Simulation summary

Y₂ScTiGe₂ (space group #63) / r2SCAN meta-GGA / heat of formation: -0.82 eV per atom
KSr₇Bi₃Te₃ (space group #146) / r2SCAN+rVV10 / heat of formation: -1.45 eV per atom
Fe₃Co₂Ge₃ (space group #193) / r2SCAN meta-GGA / heat of formation: 0.05 eV per atom
Mg₃B₂N₄ (space group #68) / r2SCAN meta-GGA / heat of formation: -1.08 eV per atom
Ga2Ir3Se4 (space group P21/c) / r2SCAN meta-GGA / heat of formation: -0.44 eV per atom
Mo8Si15S (space group P4mm) / r2SCAN meta-GGA / heat of formation: -0.40 eV per atom
Rb₂NaSc₇Al₈F₄₈ (space group #166) / r2SCAN meta-GGA / heat of formation: -3.95 eV per atom
Hg₂(HF)(OH)₂F₂ (space group #4) / r2SCAN+rVV10 / heat of formation: -1.27 eV per atom
Mn₄Co₄Ni₄GeSi₃ (space group #215) / r2SCAN meta-GGA / heat of formation: -0.41 eV per atom
Fe13Si3 (space group Pm-3m) / r2SCAN meta-GGA / heat of formation: -0.15 eV per atom
Ca₃Ga₂N₄ (space group #142) / r2SCAN meta-GGA / heat of formation: -0.91 eV per atom
TlHg2Nb3O10 (space group P3m1) / r2SCAN meta-GGA / heat of formation: -2.09 eV per atom
Sr₁₆Cr₇SnW₈O₄₈ (space group #146) / r2SCAN+U / heat of formation: -2.74 eV per atom
Sr2HfO4 (space group Pbam) / r2SCAN meta-GGA / heat of formation: -3.41 eV per atom
Mg₁₅ZnGe₁₆Sb₃₁P (space group #1) / HSEsol / heat of formation: -0.11 eV per atom
BaPbTi2O6 (space group I4mm) / r2SCAN meta-GGA / heat of formation: -2.98 eV per atom